crystal  symmetry  case  functional  remark  result
4H-SiC  P6<sub>3</sub>mc  Mo<sub>i</sub> center, 4H polytype, charge +1, spin 1/2, about C3v symmetry, nucleus: Si with 4 C at 1.83 to 1.88 Å, 3.99 Å from the atom with the most spin, mean of 3 alike  HSE  -  net unpaired spin inside the atomic Voronoi polyhedron 0.005 electrons; atomic p spin population ρ<sub>p</sub> (PAW sphere) -0.002 electrons; d contribution to the site's PAW-sphere spin magnetisation 0.003 electrons
monoclinic HfO<sub>2</sub>  -  Mg<sub>Hf</sub>-W<sub>Hf</sub> pair, charge +1, spin 1/2, about C1 symmetry, nucleus: Hf with 7 O at 2.03 to 2.21 Å, 2.17 Å from the atom with the most spin  DD-PBE0 on HSE06 geometries  this charge is never the stable one  net unpaired spin inside the atomic Voronoi polyhedron -0.012 electrons